Simulation summary

Calculations on CdS in P63mc (at 1 GPa) with GGA-PBE (remark: doubtful) yield an orientationally averaged electronic relative permittivity εr,∞ of 6.231 and an orientationally averaged refractive index in the long-wavelength limit of 2.496. Measurements on CdS (greenockite, P63mc) at ambient pressure find a refractive index of 2.5. Measurements on CdS (wurtzite, P63mc) at ambient pressure find an electronic permittivity of 5.31.